First-principles data

compound	space group	functional	shear modulus [GPa]	Young's modulus [GPa]
brannerite-type manganese metavanadate	-	r²SCAN+U	46	116
orthorhombic Ag₈Ru₈O₂₇	C222, no. 21	r2SCAN	75	192
TiNb3Se2	C2/m	r2SCAN	54	140
cubic Cd₂Pt₂O₇	Fd3̄m, no. 227	r2SCAN	86	223